DFT results

compound; symmetry; case; method; remark; average electron effective mass [mₑ]
Mg₂La₂N₂SO; Pm; -; vdW-DF2; -; 0.51
RbKZrCl₆; I4̄; -; DFT (PBEsol); doubtful; 2.17
CsBaIrH₆; F4̄3m; -; DFT (PBEsol); doubtful; 1.23
InAt₃; C2/m; ultrathin sheet, 1L; HSE06+D3; doubtful; 1.02
Mg₂ZnCdS₃Se; Amm2; -; DFT (PBEsol); -; 0.19
AgCuAlGaSe₄; Pm; -; hybrid DFT (HSE06); -; 0.14
LiMgCl₂Br; P2₁/m; -; rVV10; -; 0.36
CsSnF2Br; Cm; -; HSE12s; doubtful; 0.57
Be₃HgMgZnTe₆; Cm; -; DFT (r2SCAN); doubtful; 0.44
SrPb₃Zr₄Se₁₂; Pm; -; DFT (PBEsol); -; 0.62
GaB₃N₄; P4̄3m; -; DFT (r2SCAN); -; 0.49
BaSn₂O₃; C2/c; -; hybrid DFT (HSE06); doubtful; 0.58
LiLaAg₂P₂; P3̄m1; -; hybrid DFT (HSE06); -; 0.19
LaYO₃; C2/m; -; hybrid DFT (HSE06); doubtful; 1.00
NaLiMgTe₂; Cm; -; DFT (LDA); -; 0.17
Cr₂Ag₂SbS₆; C2/m; -; DFT (r2SCAN); -; 0.54
CdZn₄S₂Te₃; Cm; -; DFT (r2SCAN); -; 0.14
ordered BaSe₀.₈Te₀.₂; Immm; -; r2SCAN+D3(BJ)-ATM; doubtful; 0.42
BaPb₄Te₄S; Immm; -; DFT (PBEsol); -; 0.16
CaZrNb2O8; I-4m2; -; DFT (PBEsol); -; 0.82
ordered Sn₀.₂₅Si₀.₇₅Se₂; C2; -; DFT (LDA); -; 0.36
Pb₂CdSe₂Te; P3̄m1; -; WC; -; 0.20
HfTeSe4; P2/m; -; r2SCAN+D3(BJ); -; 0.19
GaAl₂PSb₂; Imm2; -; optB86b-vdW; -; 0.18
LiCaGaF₆; P312; -; PBEsol+D3(BJ); -; 0.61
CoCl3; R-3; sheet, 3 layers; r2SCAN+rVV10; doubtful; 8.78
RbAgAu2Se2; C2/m; -; DFT (PBEsol); -; 0.33
Li₈Ba₂BiSb₃; Pm; -; DFT (PBEsol); doubtful; 0.38
BaZrSn₂O₇; C2; -; DFT (PBEsol); -; 0.43
Ti2Pt2AlSb; I-42d; -; DFT (r2SCAN); doubtful; 0.62
Rb₄AuBr₂Cl; P2/m; -; DFT (PBEsol); doubtful; 0.61
Lu2O2Se; P63/mmc; -; DFT (PBEsol); -; 0.40